Computed values

At the r²SCAN+rVV10 level, TlPaOBr$_4$ (space group C2/m, no. 12) shows a mean Bader basin volume (Tl) of 30.7 Å³, a mean Bader basin volume (Pa) of 17.9 Å³, a mean Bader basin volume (O) of 16.3 Å³ and a mean Bader basin volume (Br) of 36.7 Å³. At the r2SCAN level, Sc$_4$ZnC$_2$Sb (space group P-6m2, no. 187) shows a mean Bader charge (Sc) of 1.63 e, a mean Bader charge (Zn) of -1.02 e, a mean Bader charge (C) of -2.25 e and a mean Bader charge (Sb) of -1.02 e.